{"formula": "orthorhombic Ir2Ti", "sg": "Cmmm, #65", "xc": "PBEsol", "mean density of states in a window of roughly ±0.2 eV centred on E_F [states/eV per atom]": 0.588}
{"formula": "rhombohedral HfSrP2 (11-20) surface", "sg": "R3m, #160", "case": "11.5 Å film", "xc": "PBEsol", "mean density of states in a window of roughly ±0.2 eV centred on E_F [states/eV per atom]": 0.137}
{"formula": "orthorhombic ZnZr2Si", "sg": "Amm2, #38", "xc": "vdW-DF3-opt2", "mean density of states in a window of roughly ±0.2 eV centred on E_F [states/eV per atom]": 0.628, "average Fermi velocity [10⁵ m/s]": 3.693}
{"formula": "orthorhombic CoFe4 (010) surface", "sg": "Fmmm, #69", "case": "5.9 Å film", "xc": "PBEsol", "mean density of states in a window of roughly ±0.2 eV centred on E_F [states/eV per atom]": 1.037, "spin polarization around the Fermi energy [%]": -37.66, "maximum spin magnetic moment on a single atom [μ_B]": 2.710}
{"formula": "orthorhombic Cu3VO6 (100) surface", "sg": "Cmc2_1, #36", "case": "7.9 Å film", "xc": "PBEsol", "mean density of states in a window of roughly ±0.2 eV centred on E_F [states/eV per atom]": 0.419, "spin polarization around the Fermi energy [%]": -30.24, "maximum spin magnetic moment on a single atom [μ_B]": 0.242}
{"formula": "rhombohedral CoO2 (cobalt dioxide)", "sg": "R-3m, #166", "case": "nanosheet, 2 layers", "xc": "LDA", "mean density of states in a window of roughly ±0.2 eV centred on E_F [states/eV per atom]": 0.863, "spin polarization around the Fermi energy [%]": -48.95, "maximum spin magnetic moment on a single atom [μ_B]": 0.637}
{"formula": "tetragonal Ni2Mn3 (001) surface", "sg": "P4/mmm, #123", "case": "7.6 Å film", "xc": "PBEsol", "remark": "doubtful", "mean density of states in a window of roughly ±0.2 eV centred on E_F [states/eV per atom]": 1.087, "spin polarization around the Fermi energy [%]": 21.70, "maximum spin magnetic moment on a single atom [μ_B]": 2.683}
{"formula": "tetragonal CuBaSi", "sg": "P4/nmm, #129", "xc": "r2SCAN-L", "mean density of states in a window of roughly ±0.2 eV centred on E_F [states/eV per atom]": 0.518}